In4Li5 in P-3m1, uniaxial [11-20] strain of +2.4%, laterally clamped by r2SCAN meta-GGA => calculated bandgap 0.00 eV